DFT results

Task: estimate the MACE-MPA-0 (machine-learned potential) result for a (100)-oriented PdNiGe surface (P4/nmm, #129) (5.5 Å thick film).
Answer: surface energy 1.39 J/m²

Q: What does DFT (PBE) give for BaPbHfSnO₆ (I-4, #82)?
A: The volume is 14.3 Å³ per atom.

Task: estimate the DFT (PBE) result for B1 lead monosulfide.
Answer: bulk modulus 52 GPa
In experiments on PbS (Fm-3m), the bulk modulus is 52 GPa.

Task: estimate the MACE-MPA-0 (machine-learned potential) result for a (010)-oriented ordered In₀.₂₅Ga₀.₂₅Al₀.₅Sb surface (Cm, #8) (8.8 Å thick film).
Answer: surface energy 0.45 J/m²

Task: estimate the DFT (PBEsol) result for HfTa₂NbC₄ (P2/m, #10).
Answer: density of states within about 0.4 eV of the Fermi level 0.304 states/eV per atom

Task: estimate the optB86b-vdW result for a 2D sheet of GeSSe (remark: doubtful).
Answer: electron affinity 5.97 eV

Task: estimate the PBE+D3(BJ) result for Ga substituting for Ge (next to 1 C) in Ge2SiC (P3m1) (1 in 18).
Answer: density of states within about 0.4 eV of the Fermi level 0.166 states/eV per atom

Q: What does r2SCAN meta-GGA give for a (100)-oriented LaRhSi₃ surface (I4mm, #107) (6.4 Å thick film)?
A: The surface energy is 1.22 J/m².